First-principles data

aqueous equilibrium [Ce(H2O)9]⁴⁺ + HPO4²⁻ ⇌ [Ce(H2PO4)(OH)(H2O)6]²⁺ + 2 H2O, ligand, in any protonation state: phosphate by r²SCAN-D4/SMD//B3LYP-D4 with 12 explicit outer waters (remark: the same calculation in ωB97M-V/SMD missed its lab check; the method's mean absolute error on like measurements is 1.9 log units) → log10 of the stability constant at 25 °C 8.9
aqueous complexation reaction [Bi(H₂O)₈]3+ + C₃H₄N₂ = [Bi(C₃H₄N₂)(H₂O)₇]3+ + H₂O, ligand, in any protonation state: imidazole by r²SCAN-D4/SMD//B3LYP-D4 with no outer waters (remark: the same calculation in ωB97M-V/SMD missed its lab check; the method's mean absolute error on like measurements is 8.8 log units) → log10 of the stability constant at 25 °C 3.0
reaction of aqueous NbF₅(H₂O)₂ with F⁻ to form NbF₆⁻ and 2 H₂O by PBE0-D3(BJ)/SMD//B3LYP-D4 with no outer waters (remark: the same calculation in ωB97M-V/SMD missed its lab check; the method's mean absolute error on like measurements is 8.8 log units) → log10 of the stability constant at 25 °C 27.7
binding of F⁻ to [MnF₃(H₂O)₃] in water to give [MnF₄(H₂O)₂]⁻ and H₂O by r²SCAN-D4/SMD//B3LYP-D4 with 12 explicit outer waters (remark: the same calculation in ωB97M-V/SMD missed its lab check; the method's mean absolute error on like measurements is 1.9 log units) → log10 of the stability constant at 25 °C 2.3